DFT results

AM05 predicts that CdMg₂Te₄Zn (#6) has a volume of 33.3 Å³/atom.

PBEsol predicts that Ag₂CaSe₄Sn (#82) (remark: without LO-TO splitting) has a top optical phonon of 222 cm-1.

PET-MAD-S 1.6 (machine-learned potential) gives Ag₂HgSe₄Si (#121) (+2.25% shear strain between [110] and [001]) a lowest optical phonon at the zone centre (negative if imaginary) of 16.81 cm⁻¹.

HSE06+D3(BJ) predicts that AgBiOSe (#129) has a computed smallest direct gap of 1.534 eV.

v2-sregTM predicts that Zn2Ga2Sn2BiSb5 (C2) has a computed band gap of 0.00 eV.

r2SCAN-L predicts that BaRuIrGe2 (F222) has a density of states within about 0.4 eV of the Fermi level of 0.393 states/eV per atom.

r2SCAN predicts that BiIn₄Sb₃ (#215) (+3% biaxial strain in the (001) plane) has a lowest optical phonon at the zone centre (negative if imaginary) of 34.24 cm⁻¹.

HSE12s gives ordered BeS₀.₅Se₀.₅ (#115) a computed smallest direct gap of 3.621 eV.

r2SCAN predicts that Au₅Pd (#65) has a lattice constant a of 4.140 Å, a lattice constant b of 12.20 Å, a lattice constant c of 4.052 Å, a density of 17.71 g/cm³ and a mean distance to the nearest neighbour of 2.855 Å.

LDA gives SnGe2Si2 (Imm2) an energy of formation of 0.08 eV/atom.

r2SCAN gives AlCuMg₄ (#97) a density of states within about 0.4 eV of the Fermi level of 0.350 states/eV per atom and a highest zone-centre vibration of the computed cell of 322.3 cm⁻¹.

r2SCAN gives Ga₃Nb (#139) (remark: doubtful) a phonon-limited resistivity at 300 K of 25.0 μΩ cm.

LDA gives Cd₂S₂SnTe (#156) a density of states within about 0.2 eV of the Fermi level of 0.134 states/eV per atom.

PBEsol predicts that La3LuO6 (P3m1) (+3.6% uniaxial strain along [0001]) has a static permittivity of 26.2.

r2SCAN predicts that AlCuSe₃Zn (#8) has an energy of formation of -0.77 eV/atom.

LDA predicts that AsITe (#186) has a hole mass (harmonic mean over directions) of 0.555 m_e, a shear modulus (Hill average) of 17.75 GPa, a Young's modulus (Hill average) of 44.41 GPa, an elastic constant C11 of 68.45 GPa and an elastic constant C12 of 22.70 GPa.

r2SCAN+rVV10 predicts that ordered Zn₀.₅Cd₀.₅O (#122) (at 12 GPa) has a computed band gap of 0.46 eV.

HISS+SOC predicts that AlCd₄Zn₂ (#139) (on the lattice of Au4Zn2Al) has a computed band gap of 0.00 eV.

MS-B86bl predicts that As₅Ti₄ (#87) (remark: doubtful: it includes the strain energy of another functional's geometry) has an energy of formation of -0.76 eV/atom.

PBEsol gives Ag₂CuSn (#38) (remark: doubtful) a mean Fermi velocity of 10.09 10⁵ m/s.

MVS gives Mo₃Ta (#71) (+3% shear strain between [010] and [001]) a computed band gap of 0.00 eV.

r2SCAN gives CHf₂N₂V (#44) (on the lattice of Hf2TiCN2) a density of states within about 0.2 eV of the Fermi level of 0.497 states/eV per atom, a Drude plasma energy (mean over directions) of 4.500 eV and a resistivity times mean free path, ρλ (mean over directions) of 10.69 10⁻¹⁶ Ω m².

rVV10 gives Hf4S2Se5Te (P3m1) (remark: without LO-TO splitting) a top optical phonon of 286 cm-1.

r2SCAN predicts that CrCu5 (P4/mmm) (on the lattice of CrNi5) has a density of states within about 0.2 eV of the Fermi level of 0.488 states/eV per atom.